Simulation summary

1. Hf3S5Te [P31m, #157]: vdW-DF-C09 formation energy -1.72 eV per atom
2. Bi4As2Se3S [Cm, #8]: SOGGA11 formation energy -0.12 eV per atom
3. ScNaS2O8 [P-3m1, #164]: r2SCAN meta-GGA formation energy -2.15 eV per atom
4. Ca3SrS4 [P4/mmm, #123]: r2SCAN+D3(BJ) formation energy -2.55 eV per atom
5. LiV3 [Cmmm, #65]: DFT (PBEsol) formation energy 0.18 eV per atom
6. Cs3OI [Pm-3m, #221]: PBEsol+D4 formation energy -1.37 eV per atom
7. Zn4Mn2MgO7 [R3m, #160]: SOGGA (remark: not the ground state; doubtful: it includes the strain energy of another functional's geometry) formation energy -1.50 eV per atom
8. BaSeS [Cmcm, #63]: DFT (PBEsol) (remark: doubtful: it includes the strain energy of another functional's geometry) formation energy -1.37 eV per atom
9. CdCaSi [P4/nmm, #129]: HSE06 hybrid DFT (remark: doubtful: it includes the strain energy of another functional's geometry) formation energy -0.32 eV per atom
10. AlZn2LiO4 [I-42m, #121]: r2SCAN meta-GGA formation energy -2.28 eV per atom
11. Ac2LaNa3Te6 [C2/m, #12]: r2SCAN meta-GGA formation energy -1.67 eV per atom
12. BiSbTe3 [Pmn21, #31]: r2SCAN+D4 formation energy -0.16 eV per atom